amorphous form of InGaZnO₄, O atom (bonded to 2 Ga and 1 Zn at 1.84 to 1.92 Å), pristine structure from quench run 4 by r2SCAN with semicore states (remark: such values missed their lab check; a learned potential made the glass) => nuclear quadrupole coupling constant C_Q of ¹⁷O 4.64 MHz